CH₃C adlayer on the Si-terminated Mo₅Si₃(110) surface, periodic surface cell of 1.01 square nanometres
functional: rev-vdW-DF2
remark: at best metastable in rev-vdW-DF2; a forced packing, past saturation
work function (10.9 per nm²): 3.57 eV
mean Bader charge per adsorbate (10.9 per nm²): -1.39 e
work function (11.9 per nm²): 3.50 eV
mean Bader charge per adsorbate (11.9 per nm²): -1.38 e

H/Ir(111) adlayer system with atomic H, periodic surface cell of 1.03 square nanometres
functional: rev-vdW-DF2
work function (15.5 per nm²): 5.59 eV
mean Bader charge per adsorbate (15.5 per nm²): -0.04 e
work function (17.4 per nm²): 5.41 eV
mean Bader charge per adsorbate (17.4 per nm²): -0.05 e
work function (21.3 per nm²): 5.05 eV
mean Bader charge per adsorbate (21.3 per nm²): -0.05 e

SiCl/PtSi(011), Si-terminated (axes b < a < c), periodic surface cell of 1.58 square nanometres
functional: rev-vdW-DF2
work function (0.6 per nm²): 5.09 eV
mean Bader charge per adsorbate (0.6 per nm²): 0.44 e
work function (2.5 per nm²): 5.37 eV
mean Bader charge per adsorbate (2.5 per nm²): 0.26 e
work function (3.8 per nm²): 5.41 eV
mean Bader charge per adsorbate (3.8 per nm²): 0.24 e

Co (space group Fm-3m), unsupported Ø 0.59 nm nanowire with [100] axial orientation, made, 9 atoms/cell
functional: RPBE on rescaled PBEsol geometries
remark: this method missed its lab check on elements' work functions
work function: 4.05 eV

adlayer of EtCp on Si-terminated CoSi2(111), periodic surface cell of 1.49 square nanometres
functional: rev-vdW-DF2
work function (2.7 per nm²): 3.59 eV
mean Bader charge per adsorbate (2.7 per nm²): -0.80 e
work function (4.0 per nm²): 4.29 eV
mean Bader charge per adsorbate (4.0 per nm²): -0.59 e
work function (4.7 per nm²): 4.05 eV
mean Bader charge per adsorbate (4.7 per nm²): -0.59 e

pseudomorphic Co on Cu(100), 3 monolayers
functional: r²SCAN+rVV10
work function: 4.39 eV
shortest distance from the first layer to substrate Cu: 2.53 Å
Bader charge per atom of the first layer: 0.07 e
magnitude of the top layer's Hirshfeld spin moment per atom: 1.96 μB
top layer's d-band centre relative to the Fermi level: -1.67 eV

adsorption layer of OH on the (10-11) facet of hexagonal MoSi₂ with silicon termination, periodic surface cell of 1.07 square nanometres
functional: rev-vdW-DF2
remark: the surface itself rearranges; at best metastable in rev-vdW-DF2
work function (16.9 per nm²): 3.55 eV
mean Bader charge per adsorbate (16.9 per nm²): -0.81 e

pseudomorphic Zn on monolayer WS2, 2 monolayers
functional: r²SCAN+rVV10
work function: 4.25 eV
shortest distance from the first layer to substrate S: 2.53 Å
Bader charge per atom of the first layer: 0.11 e
magnitude of the top layer's Hirshfeld spin moment per atom: 0.00 μB

an adlayer of Me-amd on Ru(10-15), 1.35 nm² cell, Me-amd: N,N'-dimethylacetamidinate
functional: rev-vdW-DF2
remark: a forced packing, past saturation
work function (4.4 per nm²): 2.30 eV
mean Bader charge per adsorbate (4.4 per nm²): -0.49 e
work function (5.2 per nm²): 2.69 eV
mean Bader charge per adsorbate (5.2 per nm²): -0.48 e

an adlayer of atomic I on Si-terminated Mo3Si(110), 1.35 nm² cell
functional: rev-vdW-DF2
work function (5.2 per nm²): 4.86 eV
mean Bader charge per adsorbate (5.2 per nm²): -0.33 e
work function (5.9 per nm²): 4.83 eV
mean Bader charge per adsorbate (5.9 per nm²): -0.33 e
work function (6.7 per nm²): 4.97 eV
mean Bader charge per adsorbate (6.7 per nm²): -0.32 e

Ti on Hf(0001) in pseudomorphic registry, 1 ML film
functional: r²SCAN+rVV10
remark: the slab's magnetism may be an artefact
work function: 3.90 eV
shortest distance from the first layer to substrate Hf: 2.90 Å
magnitude of the top layer's Hirshfeld spin moment per atom: 1.30 μB
top layer's d-band centre relative to the Fermi level: 1.04 eV

Mo (space group Im-3m), free-standing (111) nanofilm (thickness 1.18 nm), 13-layer slab
functional: RPBE on rescaled r²SCAN geometries
remark: this method missed its lab check on elements' work functions
work function: 3.74 eV

SiH₃/IrSi(011), Si-terminated (axes b < a < c), periodic surface cell of 1.57 square nanometres
functional: rev-vdW-DF2
remark: at best metastable in rev-vdW-DF2; lies above a mixture of thinner and denser layers in rev-vdW-DF2
work function (8.3 per nm²): 4.78 eV
mean Bader charge per adsorbate (8.3 per nm²): 0.24 e

coherently strained Zn film on a MoS₂ monolayer, 3 ML thick
functional: r²SCAN+rVV10
work function: 4.48 eV
shortest distance from the first layer to substrate S: 2.43 Å
Bader charge per atom of the first layer: 0.18 e
magnitude of the top layer's Hirshfeld spin moment per atom: 0.00 μB

WC (space group P-6m2), unsupported Ø 1.21 nm nanowire with [2-1-10] axial orientation, made, 32-atom W₁₆C₁₆ repeat unit
functional: PBEsol on rescaled r²SCAN geometries
remark: this method missed its lab check on elements' work functions
work function: 4.75 eV

one Mn atom on free-standing graphene with a trivacancy, where it lands, in a periodic sheet of 69 atoms
functional: r²SCAN+rVV10
work function (on the atom's side): 4.39 eV